Simulation summary

YbMgO2 [R-3m] was studied in LDA, where its density equals 8.61 g/cm³ and its states at Fermi level equals 0.23 per eV per atom.

Within r2SCAN, BaCo2S3 [Cmcm] is found to have a density of 4.40 g/cm³ and a cohesive energy of 4.49 eV/atom.

BiBr₆Cs₂Tl [Fm3̄m] was studied in r2SCAN, where its density equals 4.51 g/cm³, its energy above competing phases equals 13 meV/atom and its cohesive energy equals 2.76 eV/atom.

Mg₂N₅S₂Sm₃ [P4/nmm] was studied in r2SCAN+rVV10, where its density equals 5.18 g/cm³ and its energy above competing phases equals 50 meV/atom.

Within r2SCAN, GdAlGeH [P3m1] is found to have a density of 6.45 g/cm³, an energy above competing phases of 106 meV/atom, a cohesive energy of 3.95 eV/atom and a states at Fermi level of 0.44 per eV per atom.

Within PBE, CrCs₃FO₄ [I4/mcm] is found to have a density of 4.25 g/cm³, an energy above competing phases of 1 meV/atom and a cohesive energy of 4.40 eV/atom.

LaSCl [Pnma] was studied in PBE, where its density equals 4.72 g/cm³ and its cohesive energy equals 5.18 eV/atom. Measurements on LaSCl (orthorhombic, α-CeSI type, Pbca) find a density of 4.16 g/cm³ (X-ray density, X-ray powder diffraction).

Cs4Sn5 [I4mm] was studied in r2SCAN, where its density equals 4.17 g/cm³, its energy above competing phases equals 118 meV/atom and its cohesive energy equals 2.38 eV/atom.

Within PBE, Cu₄S₄Ti [I4̄2m] is found to have a density of 4.51 g/cm³, an energy above competing phases of -56 meV/atom and a cohesive energy of 4.13 eV/atom.

Within r2SCAN, SiP₂O₇ (silicon pyrophosphate) [P2₁/c] is found to have a density of 3.56 g/cm³, an energy above competing phases of 63 meV/atom and a cohesive energy of 5.58 eV/atom. In experiments on it, the density is 3.046 g/cm³ (AIII, monoclinic, single crystal, X-ray density, X-ray diffraction).

Within r2SCAN+U, F₅MnOV [P1] is found to have a density of 3.68 g/cm³.

Be₂₀Co₂Re [Fd3̄m] was studied in r2SCAN, where its density equals 4.08 g/cm³, its energy above competing phases equals 14 meV/atom, its cohesive energy equals 4.17 eV/atom and its states at Fermi level equals 0.24 per eV per atom.

CaCo₂ [P6₃/mmc] was studied in PBE, where its density equals 5.56 g/cm³, its energy above competing phases equals 116 meV/atom, its cohesive energy equals 3.87 eV/atom and its states at Fermi level equals 1.13 per eV per atom.

Within r2SCAN, GeMn₃N₄ [I4̄2m] is found to have a density of 5.32 g/cm³, an energy above competing phases of 108 meV/atom, a cohesive energy of 4.48 eV/atom and a states at Fermi level of 0.25 per eV per atom.

Within r2SCAN+rVV10, BiCs₂Sb₂Tl [Cmcm] is found to have a density of 6.79 g/cm³, an energy above competing phases of 8 meV/atom, a cohesive energy of 2.43 eV/atom and a states at Fermi level of 0.34 per eV per atom.

MnRhSb [P4/nmm] was studied in r2SCAN, where its density equals 8.42 g/cm³, its energy above competing phases equals 82 meV/atom, its cohesive energy equals 4.15 eV/atom and its states at Fermi level equals 0.55 per eV per atom.

Within r2SCAN, As₂Mo₃ [P4/m] is found to have a density of 9.25 g/cm³, an energy above competing phases of 152 meV/atom, a cohesive energy of 4.66 eV/atom and a states at Fermi level of 0.69 per eV per atom.

Within r2SCAN+rVV10, Fe₇Si₂Ti [R3̄m] is found to have a density of 7.38 g/cm³, a cohesive energy of 5.16 eV/atom and a states at Fermi level of 0.42 per eV per atom.

Within r2SCAN+rVV10, Cr₂MnSe₄ [Fd3̄m] is found to have a density of 5.28 g/cm³, an energy above competing phases of -29 meV/atom and a cohesive energy of 4.00 eV/atom.

Within r2SCAN, Heusler Co₂NbSn is found to have a density of 9.36 g/cm³, an energy above competing phases of 95 meV/atom, a cohesive energy of 4.92 eV/atom and a states at Fermi level of 0.35 per eV per atom. Experimentally, Co2NbSn (Fm-3m) has a density of 9.43 g/cm³ (AlCu2Mn type, X-ray density).

Cl₄CoLi₂ [Cmmm] was studied in r2SCAN+rVV10, where its density equals 2.76 g/cm³, its energy above competing phases equals 5 meV/atom and its cohesive energy equals 3.60 eV/atom.

Within r2SCAN+rVV10, Cs₂PtXe₂ [I4̄2d] is found to have a density of 4.35 g/cm³, an energy above competing phases of 203 meV/atom and a cohesive energy of 1.47 eV/atom.

B₂Mo₄SiV [I4/mcm] was studied in r2SCAN, where its density equals 8.24 g/cm³, its energy above competing phases equals -37 meV/atom, its cohesive energy equals 6.10 eV/atom and its states at Fermi level equals 0.54 per eV per atom.

ZnIrF7 [P-1] was studied in r2SCAN, where its density equals 4.68 g/cm³, its energy above competing phases equals 31 meV/atom and its cohesive energy equals 3.57 eV/atom.